Calculated properties

trigonal Ru₃PtRh₂ in #156, biaxial ε∥ = -1%, (0001) plane by LDA -> lattice constant a 2.662 Å, lattice constant c 13.02 Å, density 14.63 g/cm³, mean distance to the nearest neighbour 2.605 Å, shortest distance from Ru to its first shell of neighbours 2.563 Å, longest distance from Ru to its first shell of neighbours 2.732 Å